Formula & System & Theory & Remark & Core-level Zr 3d binding-energy shift (relative to the perfect crystal) [eV] \\
\hline
baddeleyite (ZrO$_2$) & V$_{O}$–V$_{O}$ center, charge 0, on the O site with 4 Zr at 2.15 to 2.27 Å, atom: Zr with 5 O at 2.04 to 2.22 Å, 2.2 Å from the defect & PBEsol ΔSCF on r²SCAN geometries & such values missed their lab check, which had only other elements & -1.22 \\